Simulation summary

We ran RPBE on the Mn<sub>4</sub>FeGe(010) surface (Cmmm, no. 65) (remark: on the Mn side of (010), next to Mn) and found that its DFT-RPBE CO dissociation barrier relative to the adsorbed molecule is 0.70 eV, its transition-state energy E<sub>TS</sub> for dissociative adsorption of CO with the RPBE functional is -0.72 eV and its DFT-RPBE energy of side-by-side CO dissociation products is -2.17 eV.
When the Hf<sub>2</sub>Nb<sub>2</sub>C<sub>3</sub>(10-17) surface (R-3m, no. 166) is calculated with RPBE (remark: on (10−17), next to Nb), the DFT-RPBE CO dissociation barrier relative to the adsorbed molecule is 0.98 eV, the transition-state energy E<sub>TS</sub> for dissociative adsorption of CO with the RPBE functional is -1.005 eV and the DFT-RPBE energy of side-by-side CO dissociation products is -3.69 eV.